{"formula": "GeScSbSe₂Te₂", "sg": "F222", "xc": "DFT (PBE)", "density of states within about 0.4 eV of the Fermi level [states/eV per atom]": 0.246, "energy of mixing from GeSc2Se2Te2 and GeSb2Se2Te2 in the I-4m2 structure [meV/atom]": -1.577}
{"formula": "HfO₂", "sg": "C2/m", "xc": "PBE0@PBE", "theoretical band gap [eV]": 7.53, "measured": "HfO2 (phase not stated): band gap 5.6 eV (approximate, gate dielectric)"}
{"formula": "LiNbO2", "sg": "P63/mmc", "case": "neutral Nb vacancy, 32-atom cell, from the pure elements", "xc": "DFT (r2SCAN)", "formation energy [eV]": 3.91}
{"formula": "LiCuO₂", "sg": "C2/m", "case": "(100) surface plane, 10.0 Å film", "xc": "WC", "surface energy [J/m²]": 0.45}